Computed values

Task: estimate the a mean-field microkinetic model on optB88-vdW//rev-vdW-DF2 (worse than guessing on published processes) result for RhSi thermal ALD (Rh(acac)3/purge/SiH$_{2}$Cl$_{2}$/purge) on Si-terminated MnP-type RhSi(011) in the b < a < c setting (doses: 10 Pa for 2 s then 100 Pa for 10 s, with 5 s purges, acac: acetylacetonate) (remark: this model missed its lab check; growth from the precursor alone may be false; the model has no sink for the precursor's carbon, so any that stays limits growth; some by-products' volatility is assumed; no growth of RhSi, with solid C favoured; that may be false, as this functional puts deposition too far uphill).
Answer: net Rh growth per cycle at 100 °C 0.00 atoms/nm² and net Si growth per cycle at 100 °C 0.00 atoms/nm²

Q: What does a mean-field microkinetic model on rev-vdW-DF2 (worse than guessing on published processes) give for Rh thermal ALD on Rh(111) with RhF$_{6}$ as the precursor and CH$_{3}$OH as the co-reactant (doses: 10 Pa for 2 s then 100 Pa for 10 s, with 5 s purges) (remark: this model missed its lab check; saturation is unsure, as dense layers rebuild the surface; no growth of Rh, with solid C favoured; that may be false, as this functional puts deposition too far uphill; not yet steady)?
A: The net Rh growth per cycle at 400 °C is 0.052 atoms/nm².